tetragonal AlKSe₂ [I4̄2d] / r2SCAN meta-GGA / hole eff. mass (directional harmonic avg.): 0.788 mₑ / Γ-point frequency of the computational cell's topmost phonon branch: 378.7 1/cm
cubic F₆Na₂PbZn [Fm3̄m] / LAK / hole eff. mass (directional harmonic avg.): 0.855 mₑ
monoclinic Br₃GaK [C2/m] / DFT (PBEsol) / hole eff. mass (directional harmonic avg.): 1.630 mₑ
Mg2ZnSTe2 [Imm2] / PBEsol+D3 / hole eff. mass (directional harmonic avg.): 0.381 mₑ / modulus of rigidity (Hill average): 12.95 GPa / Young's modulus E in the Hill approximation: 35.94 GPa / Poisson's ratio from the Hill-averaged bulk and shear moduli: 0.387 / longitudinal wave speed cL in a polycrystal: 4.148 km s⁻¹
monoclinic Ge₂PtS₄Se₂ [Cm] / r2SCAN-L / hole eff. mass (directional harmonic avg.): 0.585 mₑ
rhombohedral La₂O₆SnSr [R3̄] / mTASK / hole eff. mass (directional harmonic avg.): 1.151 mₑ
orthorhombic GaHf₃In₂Ir₃Mg₃ [Imm2] / DFT (PBEsol) (remark: doubtful) / hole eff. mass (directional harmonic avg.): 0.581 mₑ
Ba2In2O5 [P4/mmm] / DFT (PBEsol) (remark: doubtful: the gap is so narrow that the bands may be inverted) / hole eff. mass (directional harmonic avg.): 0.748 mₑ
Na2InYIBr5 [P1] / mBEEF (remark: doubtful) / hole eff. mass (directional harmonic avg.): 5.249 mₑ
triclinic AlGaHgS₂SeTe [P1] / PBEsol+D3(BJ) / hole eff. mass (directional harmonic avg.): 0.271 mₑ / energy relative to the composition-weighted average of HgGaAlS₃Se and HgGaAlTe₃Se in their P1 forms: 12.58 meV/atom
rhombohedral CdMg₂Se₄Zn [R3m] / MS0 / hole eff. mass (directional harmonic avg.): 0.455 mₑ
monoclinic CaCdS₃Zn [Cm] / DFT (PBEsol) / hole eff. mass (directional harmonic avg.): 0.618 mₑ / modulus of rigidity (Hill average): 11.27 GPa / Young's modulus E in the Hill approximation: 31.72 GPa / Poisson's ratio from the Hill-averaged bulk and shear moduli: 0.408 / longitudinal wave speed cL in a polycrystal: 4.501 km s⁻¹
tetragonal AlBaGaTe₄ [P4/nbm] / r2SCAN meta-GGA / hole eff. mass (directional harmonic avg.): 0.662 mₑ
tetragonal As₂Mg₂NaRb [P4mm] / r2SCAN meta-GGA (remark: doubtful) / hole eff. mass (directional harmonic avg.): 0.656 mₑ
LaYO4 [Cm] / vdW-DF-cx / hole eff. mass (directional harmonic avg.): 1.596 mₑ
monoclinic Ba₃P₂Sb₂SrZn₂ [Pm] / DFT-LDA / hole eff. mass (directional harmonic avg.): 0.173 mₑ
trigonal MgO₆P₂ [P3̄1m] / r2SCAN meta-GGA / hole eff. mass (directional harmonic avg.): 2.724 mₑ
monoclinic Fr₄S₅Se [Cm] / r2SCAN+D3(BJ)-ATM+SOC (remark: doubtful) / hole eff. mass (directional harmonic avg.): 3.181 mₑ
trigonal C₃HfTi₂ [P3m1] / WC (remark: doubtful) / hole eff. mass (directional harmonic avg.): 0.857 mₑ
tetragonal AuCuLiPSe₄ [I4̄] / DFT (PBEsol) / hole eff. mass (directional harmonic avg.): 0.215 mₑ / Γ-point frequency of the computational cell's topmost phonon branch: 378.4 1/cm
tetragonal Cl₂CsRb [P4/mmm] / DFT-LDA (remark: doubtful) / hole eff. mass (directional harmonic avg.): 1.157 mₑ
monoclinic N₂S₂SeY₄ [C2/m] / r2SCAN meta-GGA / hole eff. mass (directional harmonic avg.): 0.629 mₑ
tetragonal MgO₄Sn₃ [I4mm] / optB88-vdW (remark: doubtful) / hole eff. mass (directional harmonic avg.): 2.843 mₑ
trigonal Al₅As₂InP₄ [P3m1] / PBEsol+D3(BJ) / hole eff. mass (directional harmonic avg.): 0.286 mₑ